Simulation summary

cubic GaAs, Ga(As)–Ga(As) center, charge 0, spin 1, about Cs symmetry, nucleus: Ga with 4 As at 2.45 to 2.47 Å, 6.13 Å from the atom with the most spin; PBEsol on HSE06 geometries (remark: the ground state is unsure; not a gapped ground state in this method); Voronoi spin population of the atom: 0.036 electrons
ferroelectric orthorhombic HfO2, N(O)–Ti(Hf) center, charge 0, spin 1/2, on the O site with 3 Hf at a mean 2.10 Å, about C1 symmetry, nucleus: N with 1 Ti at 1.94 Å and 2 Hf at 2.26 Å, part of the defect and with the most spin; r2SCAN on HSE06 geometries (remark: this charge is never the stable one; the electron may be partly the host's own; in a test radical the isotropic part was over 25% off the all-electron value); isotropic ¹⁴N hfcc: 45.1 MHz; nitrogen-14 anisotropic hyperfine parameter (A∥ − a)/2: 36.8 MHz